Calculated properties

Crystal  Space group  Case  Method  Surface energy [J/m2]
pyrite-type PbO2  Pa-3  (100)-oriented surface  r2SCAN  1.1